Calculations on CdSbO2F (P21/m) with r²SCAN+D3(BJ) yield a heat of formation of -1.8 eV/atom.

Calculations on Ta2Mo5 (R-3m) with PET-OMat-S (machine-learned potential) yield a heat of formation of -0.1 eV/atom.

Calculations on SnAu3Ag (C2/c) with LDA (remark: doubtful: it includes the strain energy of another functional's geometry) yield a heat of formation of -0.1 eV/atom.

With PET-OMAD-S (machine-learned potential), we obtain for LiTaOsSn (F-43m) a heat of formation of -0.3 eV/atom.

With r²SCAN, we obtain for C10F4N4S4 (P21/c) (remark: doubtful: it includes the strain energy of another functional's geometry) a heat of formation of -0.2 eV/atom.

Calculations on Pd3CoFe4 (P4/mmm) with HSE06 (remark: doubtful: it relaxed to a cell whose proportions differ from the given one's by over 8%) yield a heat of formation of -0.4 eV/atom.

With LAK, we obtain for HfLa2SrO6 (R-3) a heat of formation of -3.7 eV/atom.

Calculations on C4Cl3CoO4Ge (R3) with r²SCAN+D3(BJ) yield a heat of formation of -0.9 eV/atom.

With LDA, we obtain for Ca2N2S (C2/c) a heat of formation of -1.6 eV/atom.

Calculations on GaRu2V (P42/mmc) with TPSS (remark: doubtful: it includes the strain energy of another functional's geometry) yield a heat of formation of -0.4 eV/atom.

Calculations on Zr4NiN5 (I4/m) with r²SCAN yield a heat of formation of -1.5 eV/atom.

Calculations on Ga5AlCu2La2 (Amm2) with HSE06 (remark: doubtful: it includes the strain energy of another functional's geometry) yield a heat of formation of -0.6 eV/atom.

With MS1, we obtain for Ga3Se2 (R-3m) a heat of formation of -0.2 eV/atom.

Calculations on Ca2CN2H2 (P-3m1) with HSE06 yield a heat of formation of -0.8 eV/atom.

Calculations on HfAg2Se3 (Cmc21) with MACE-MPA-0 (machine-learned potential) yield a heat of formation of -0.6 eV/atom.

With PBEsol, we obtain for bilayer nickelate Ni2La3O6 a heat of formation of -2.6 eV/atom.

With PBEsol, we obtain for UHf2O6 (C2/m) a heat of formation of -3.4 eV/atom.

Calculations on VCsCl6 (F-43m) with LDA yield a heat of formation of -1.7 eV/atom.

Calculations on AgCa2AlTe4 (I-42m) with r²SCAN yield a heat of formation of -1.0 eV/atom.

With PET-OMat-S (machine-learned potential), we obtain for YIrSi3 (I4mm) a heat of formation of -0.8 eV/atom.

Calculations on HfTaNb2W4 (C2/m) with PBEsol yield a heat of formation of 0.0 eV/atom.

Calculations on Cu3P (Pm-3m) with r²SCAN yield a heat of formation of 0.3 eV/atom. Measurements on Cu3P (P63cm) find a formation enthalpy of -30.82 kcal/mol (298 K).

With MACE-MPA-0 (machine-learned potential), we obtain for SiSe (Cmc21) (remark: doubtful: it includes the strain energy of another functional's geometry) a heat of formation of -0.3 eV/atom.

With HSE06, we obtain for HgMg2Se2Te (Cm) (remark: doubtful: it includes the strain energy of another functional's geometry) a heat of formation of -0.9 eV/atom.

With r²SCAN, we obtain for HfTiSi2C4 (P3m1) a heat of formation of -0.2 eV/atom.

Calculations on Cd5Zn3Se4Te4 (Cm) with r²SCAN yield a heat of formation of -0.6 eV/atom.

With HSE06, we obtain for Mg8Ag6AlSn (I4/mmm) a heat of formation of -0.2 eV/atom.

With r²SCAN, we obtain for CoMnSi (Cm) (remark: not the ground state; doubtful) a heat of formation of -0.3 eV/atom.

Calculations on Al5NiCoTa (Pmm2) with SOGGA11 yield a heat of formation of -0.4 eV/atom.

Calculations on PbScAuSe3 (P21/m) with PBEsol yield a heat of formation of -0.8 eV/atom.

With PBEsol, we obtain for SnNiFe2 (P4/mmm) a heat of formation of 0.0 eV/atom.

Calculations on AlNiTi6 (Pm-3) with PET-OMat-S (machine-learned potential) yield a heat of formation of -0.2 eV/atom.